First-principles data

compound  case  method  remark  workfunction [eV]
WPtS₄  two-dimensional crystal  DFT-PBE  doubtful  4.8
NbSe2  sheet  DFT-PBE  -  5.5
TaMoTe₄  two-dimensional crystal  DFT-PBEsol  -  5.0
WS₂  two-dimensional crystal  PBEsol+SOC  -  5.7
LuTaS₂Se₂  two-dimensional crystal  DFT-PBEsol  doubtful  5.8
TiSSe  sheet, on the lattice of MoSSe  vdW-DF-C09  -  5.9
HfSnSe2Te2  sheet, +0.5% biaxial strain in its plane  DFT-PBEsol  doubtful  5.4
ZrPbPBr  two-dimensional crystal, biaxially strained in plane by +0.8%  DFT-PBEsol  -  4.3